Computed values

V_Si near the HfO2/Si(001) interface, 3.0 Å into the Si from interface 2, the lower (001) face of Si against HfO2, at a site bonded to 4 Si / HSE (remark: one site in one model; this method missed its lab check) / isotropic Si-29 hyperfine coupling of the atom with the most spin (charge state +1): -271.2 MHz
Ge vacancy near the SiO2/Si0.5Ge0.5(001) interface (Si0.5Ge0.5 strained to Si), depth in Si0.5Ge0.5 = 4.9 Å relative to interface 2, first-shell neighbours 2×Ge, 2×Si / HSE (remark: one site in one model; this method missed its lab check) / isotropic Si-29 hyperfine coupling of the atom with the most spin (charge state -3): -304.2 MHz
Si_C near the nitrided SiO2/4H-SiC(11-20) interface, in 4H-SiC, d = 5.3 Å from interface 2, site CN = 4 (Si) / HSE (remark: one site in one model; this method missed its lab check) / isotropic Si-29 hyperfine coupling of the atom with the most spin (charge state +2): -0.5 MHz
O vacancy with added H near the interface of orthorhombic Hf0.5Zr0.5O2(100) on amorphous SiO2, 5.7 Å into the a-SiO2 from interface 1 / HSE (remark: one site in one model; the passivant doesn't stay bonded at the defect; its depth differs with its charge; this method missed its lab check) / isotropic Si-29 hyperfine coupling of the atom with the most spin (charge state +2): -1105.2 MHz